{"compound": "180° ferroelectric domain wall parallel to (100) in the polar orthorhombic (Pca2_1) phase of ZrO2", "system": "with the tetragonal pattern reversed and the polar layers in register, strained across the polar axis by -1.5% along a and 0% along b", "method": "r²SCAN", "remark": "not checked against measurements", "EDW [mJ/m²]": 224.7, "barrier for the whole domain wall to move one step, with oxygen crossing the cation plane [mJ/m²]": 25.0, "change in polarization across the wall, with oxygen crossing the cation plane [μC/cm2]": 134.2}
{"compound": "pristine W(110)", "system": "reaction MoCp2H2 → MoH(C5H5)2* + H* (MoCp2H2 = bis(cyclopentadienyl)dihydridomolybdenum), cell footprint 1.13 nm², gas pressure set to 10 Pa", "method": "transition-state theory on r2SCAN+rVV10", "remark": "this method missed its lab check on sticking probabilities; the adsorbed molecule has a nearly broken bond", "activation energy for reaction out of the adsorbed state from the Arrhenius equation at 250 °C [eV]": 0.38, "log10 of the frequency factor for reaction of the adsorbed molecule in s⁻¹ at 250 °C": 13.7, "log k (base 10, k in s⁻¹) for the surface reaction from the adsorbed state at 250 °C": 10.0}